Q: What does DFT (r2SCAN) give for double perovskite TaLa₂NaO₆ (under biaxial strain of -0.5% in the (001) plane)?
A: The calculated smallest valence-to-conduction band gap at the same k-point is 4.643 eV.

Task: estimate the DFT-PBEsol result for CdLaPS (space group R3̄m, #166) ([0001]–[11̄00] shear strain: +5.4%).
Answer: calculated smallest valence-to-conduction band gap at the same k-point 0.805 eV